{"formula": "germanium (Ge)", "sg": "Fd-3m", "case": "ordered alloy with Be substituting for 1 of 16 Ge atoms, R3m Ge15Be simulation cell, zero net charge", "xc": "PBEsol", "average lattice parameter a referred to the host unit cell [Å]": 5.610}
{"formula": "ruthenium (Ru)", "sg": "P6_3/mmc", "case": "ordered alloy with Hf substituting for 1 of 16 Ru atoms, P-6m2 Ru15Hf simulation cell, zero net charge", "xc": "RPBE", "average lattice parameter a referred to the host unit cell [Å]": 2.755, "c_avg (host-cell basis) [Å]": 4.372}
{"formula": "gallium arsenide (GaAs)", "sg": "F-43m", "case": "ordered alloy with N substituting for 1 of 8 As atoms, F-43m Ga8As7N simulation cell, zero net charge", "xc": "RPBE", "average lattice parameter a referred to the host unit cell [Å]": 5.663}
{"formula": "molybdenum (Mo)", "sg": "Im-3m", "case": "ordered alloy with Sb substituting for 1 of 16 Mo atoms, Mo15Sb cell in Pm-3m, no net charge", "xc": "RPBE", "average lattice parameter a referred to the host unit cell [Å]": 3.193}
{"formula": "titanium nitride (TiN)", "sg": "Fm-3m", "case": "ordered alloy with Fe substituting for 1 of 8 Ti atoms, neutral Ti7FeN8 cell of symmetry Fm-3m", "xc": "r2SCAN", "average lattice parameter a referred to the host unit cell [Å]": 4.231, "local magnetic moment on Fe [μB]": 3.41}